Calculated properties

Formula; Symmetry; Case; Functional; Interatomic distance of the most elongated Sn-O neighbor pair at 7.5% strain in tension [Å]; Interatomic distance of the most elongated Sn-O neighbor pair at 10% strain in tension [Å]; Interatomic distance of the most elongated Sn-O neighbor pair at 10.6% strain in tension [Å]; Interatomic distance of the most elongated Sn-O neighbor pair at 11.2% strain in tension [Å]; Interatomic distance of the most elongated Sn-O neighbor pair at 11.9% strain in tension [Å]; Interatomic distance of the most elongated Sn-O neighbor pair at 12.5% strain in tension [Å]
SnO (tin monoxide); P4/nmm; litharge structure, in tension along [001], other stresses relaxed; r²SCAN+rVV10; 2.221; 2.221; 2.221; 2.221; 2.221; 2.221